First-principles data

WAl12 (Im-3)
functional: r2SCAN+SOC
electronic density of states near the Fermi level (within about 0.4 eV): 0.318 states/eV per atom